Q: What does LDA on r²SCAN+rVV10 geometries give for a free-standing (010) film of 2 cation layers cut from polar orthorhombic (Pca21) HfO2 (polar axis c, with 2 × (O replaced by 2 F) on each face per 26 Å² cell) (remark: not checked against measurements)?
A: The energy of the crystal that it was cut from relative to the bulk monoclinic (P21/c) phase is 48.6 meV per cation.

Task: estimate the PBEsol on r²SCAN+rVV10 geometries result for an unsupported 4-cation-layer (001) slab cleaved from ferroelectric o-ZrO$_2$ (Pca21) (polar axis c, bare, faces named by its polarization as cut) (remark: not checked against measurements).
Answer: energy of the crystal that it was cut from relative to the bulk monoclinic (P21/c) phase 52.3 meV per cation